With r2SCAN meta-GGA, we obtain for Mo3Nb in Fm-3m, no. 225 a shear modulus of elasticity of 107 GPa, an E of 280 GPa, a Poisson's ratio ν of 0.31, a crystal density of 9.80 g cm⁻³, a bulk modulus −V(∂P/∂V) of 249 GPa and an A^U of 0.43.
Calculations on Au3Cu4Zn2 in P-1, no. 2 with r2SCAN meta-GGA yield a shear modulus of elasticity of 31.3 GPa, an E of 87.8 GPa, a Poisson's ratio ν of 0.40, a crystal density of 12.8 g cm⁻³, a bulk modulus −V(∂P/∂V) of 147 GPa and an A^U of 2.5.